At the HSE06 hybrid DFT level, PaTm₂Tl₂Se₆ [C2/m] (remark: 4f levels left out) shows a computed band gap of 2.2 eV.
According to r2SCAN+rVV10, SrCuInTe3 [P21/m] has a computed band gap of 0.2 eV.
According to HSE06 hybrid DFT, Tm₆BaGe₇O₂₄ [P2₁/m] (remark: 4f levels left out) has a computed band gap of 5.6 eV.
According to HSE06 hybrid DFT, YNaAs₂O₇ [C2] has a computed band gap of 5.8 eV.
At the HSE06 hybrid DFT level, Ba2Cu2UTe5 [C2/m] shows a computed band gap of 1.0 eV.
At the HSE06 hybrid DFT level, Tc₂RaP₂ [I4/mmm] shows a computed band gap of 0.0 eV.
According to HSE06 hybrid DFT, Cs2BaTa6O3Br15 [P-31c] has a computed band gap of 0.0 eV.
According to HSE06 hybrid DFT, C₂₆H₁₆N₈O₄ [P-1] has a computed band gap of 2.1 eV.
According to r2SCAN+rVV10, KIBrF [R3m] has a computed band gap of 1.8 eV.
At the HSE06 hybrid DFT level, Cu₂AgRb₃F₉ [P-3m1] shows a computed band gap of 0.4 eV.
According to HSE06 hybrid DFT, SnIn₂Pd₄Ba [R-3m] has a computed band gap of 0.0 eV.
According to HSE06 hybrid DFT, C30H28Co2N6O10 [P-1] has a computed band gap of 3.7 eV.
According to HSE06 hybrid DFT, rhombohedral B₄C has a computed band gap of 2.5 eV. Experiment gives it a band gap of 2.1 eV (rhombohedral, 298 K, listed as direct).
According to r2SCAN meta-GGA, GaZn₆Rh₅ [Immm] has a computed band gap of 0.0 eV.
At the HSE06 hybrid DFT level, InCa₂LiCl₆ [R3] shows a computed band gap of 4.3 eV.
According to HSE06 hybrid DFT, SrInAsO [P63mc] has a computed band gap of 1.7 eV.
According to HSE06 hybrid DFT, Al(OH)₂At·2H₂O [C2/c] has a computed band gap of 4.6 eV.
At the HSE06 hybrid DFT level, Zn₄IrY [F-43m] shows a computed band gap of 1.0 eV.
At the HSE06 hybrid DFT level, MgCoSiO4 [Pnma] shows a computed band gap of 4.5 eV.
According to r2SCAN+rVV10, Ba₈As₅ [C2/m] has a computed band gap of 0.0 eV.
At the r2SCAN meta-GGA level, PuUK₂O₆ [Fm-3m] shows a computed band gap of 1.0 eV.
At the r2SCAN meta-GGA level, Mo₂NbTaB₄ [Amm2] shows a computed band gap of 0.0 eV.
According to r2SCAN+U, MoNaSi₂O₆ [C2/c] has a computed band gap of 3.7 eV.
According to r2SCAN meta-GGA, Pd₂Nb₃ [I4/mmm] has a computed band gap of 0.0 eV.